DFT results

[r²SCAN] WRh5 (Cmmm, No. 65): reflectance at 450 nm = 70 %, reflectance at 550 nm = 72 %, reflectance at 633 nm = 72 %, reflectance at 650 nm = 72 %
[r²SCAN] Zn3Al2 (R-3m): reflectance at 450 nm = 84 %, reflectance at 550 nm = 78 %, reflectance at 633 nm = 81 %, reflectance at 650 nm = 82 %
[r2SCAN+rVV10] Ba2Ge2Bi (Cmmm, No. 65): reflectance at 450 nm = 44 %, reflectance at 550 nm = 40 %, reflectance at 633 nm = 38 %, reflectance at 650 nm = 39 %
[r²SCAN] Pt2CuGe (Cmcm, No. 63): reflectance at 450 nm = 51 %, reflectance at 550 nm = 58 %, reflectance at 633 nm = 60 %, reflectance at 650 nm = 60 %